Computed values

cubic CuIn in Pm-3m, No. 221; PBE (remark: doubtful: it includes the strain energy of another functional's geometry); energy difference ΔE with respect to the Imma phase 39.43 meV/atom